According to r2SCAN + Landauer transport, N_i at the fcc Cu asymmetric Σ75 (3 -4 0)/(2 -11 10) GB (52.2° misorientation) (site ranked 82 of 90 from the most stable by a learned potential, 1.04 solute atoms per nm²) (remark: this method missed its lab check on pure metals' clean boundaries) has a specific resistance added to the clean boundary's of 0.138 fΩ m², a specific resistance of 0.334 fΩ m², a mean electron reflection probability of 28.1 % and a Landauer conductance per area of 0.8404 ×10¹⁵ S/m². According to LDA + Landauer transport, Mn at the Σ5 (310)[001] symmetric tilt grain boundary in bcc Mo (substituting for Mo, 6.37 solute atoms per nm²) (remark: the same calculation in r2SCAN missed its lab check on pure metals' clean boundaries; the functionals differ widely on the added resistance; what a magnetic solute adds depends strongly on the functional; the functionals differ on the solute's moment; may not be converged) has a specific resistance added to the clean boundary's of 0.070 fΩ m², a specific resistance of 0.700 fΩ m², a mean electron reflection probability of 47.2 % and a Landauer conductance per area of 0.6747 ×10¹⁵ S/m². At the LAK + Landauer transport level, tungsten on the Ru sublattice at the Σ3 (112)[1-10] symmetric tilt grain boundary in RuAl with the CsCl structure (2.29 solute atoms per nm²) (remark: the same calculation in r2SCAN missed its lab check on pure metals' clean boundaries; may not be converged) shows a specific resistance added to the clean boundary's of 0.339 fΩ m², a specific resistance of 1.04 fΩ m², a mean electron reflection probability of 58.6 % and a Landauer conductance per area of 0.5654 ×10¹⁵ S/m². At the LAK + Landauer transport level, Cu at the Σ11 (113)[1-10] symmetric tilt grain boundary in fcc Ir (substituting for Ir, 8.16 solute atoms per nm²) (remark: the same calculation in r2SCAN missed its lab check on pure metals' clean boundaries; may not be converged) shows a specific resistance added to the clean boundary's of 0.268 fΩ m², a specific resistance of 0.566 fΩ m², a mean electron reflection probability of 53.1 % and a Landauer conductance per area of 0.9388 ×10¹⁵ S/m². At the r2SCAN + Landauer transport level, H guest atoms at the symmetric (10-12)[1-210] tilt boundary of hcp Ru (interstitial, 1.46 solute atoms per nm²) (remark: this method missed its lab check on pure metals' clean boundaries; may not be converged) shows a specific resistance added to the clean boundary's of -0.003 fΩ m², a specific resistance of 0.541 fΩ m², a mean electron reflection probability of 48.5 % and a Landauer conductance per area of 0.8971 ×10¹⁵ S/m². At the PBEsol + Landauer transport level, molybdenum on the Al sublattice at the Σ3 (112)[1-10] symmetric tilt grain boundary in NiAl with the CsCl structure (2.49 solute atoms per nm²) (remark: the same calculation in r2SCAN missed its lab check on pure metals' clean boundaries; may not be converged) shows a specific resistance added to the clean boundary's of 0.568 fΩ m², a specific resistance of 0.849 fΩ m², a mean electron reflection probability of 47.1 % and a Landauer conductance per area of 0.5549 ×10¹⁵ S/m². At the r2SCAN + Landauer transport level, H at the Σ9 (221)[1-10] symmetric tilt grain boundary in fcc Rh (interstitial, 4.62 solute atoms per nm²) (remark: this method missed its lab check on pure metals' clean boundaries; may not be converged) shows a specific resistance added to the clean boundary's of 0.004 fΩ m², a specific resistance of 0.408 fΩ m², a mean electron reflection probability of 48.0 % and a Landauer conductance per area of 1.175 ×10¹⁵ S/m².